- hexagonal GaSc4C2Sb(11-20) surface (P-6m2), 8.3 Å thick film: DFT-LDA computed band gap 0.00 eV
- orthorhombic MoWGeSi3(010) surface (Cmcm), 11.9 Å thick film: HSE computed band gap 0.00 eV
- rhombohedral Al2Ga2BAs5(11-20) surface (R3m), 5.8 Å thick film: HISS computed band gap 0.72 eV
- ScBiSb2S6 (Cm): evGW@r2SCAN computed band gap 1.56 eV
- trigonal Ni2SnS3 (P-3m1): HSE (remark: doubtful: this method may have relaxed the cell to another structure than the given one) computed band gap 0.81 eV
- orthorhombic GeSiO4(010) surface (Cmmm), 15.3 Å thick film: HSE computed band gap 4.38 eV
- tetragonal CuRhTi(110) surface (I4mm), 4.4 Å thick film: r²SCAN computed band gap 0.00 eV
- NbCoCuIn (F-43m), (110) surface, 10.8 Å film: vdW-DF-cx computed band gap 0.00 eV
- PtAl3 (Pnma), (100) surface, 6.8 Å film: AM05 computed band gap 0.00 eV
- MgLa3Y2 (P4/mmm): GGA-PBEsol computed band gap 0.00 eV
- tetragonal Ga2AuIrLa (P4/nmm): HSE computed band gap 0.00 eV
- cubic ZnCuNiRh (F-43m): v2-sregTM computed band gap 0.00 eV
- ZnIrLa, (11-20) surface slab, slab thickness of about 11 Å: optB88-vdW computed band gap 0.00 eV
- tetragonal Sn5AuP4(001) surface (I4/mmm), 13.8 Å thick film: HSE computed band gap 0.00 eV
- tetragonal Ga2ZnPdLa(100) surface (I-4m2), 8.7 Å thick film: HSE12s computed band gap 0.00 eV
- WTi2SiC4 (Pm): HSE computed band gap 0.00 eV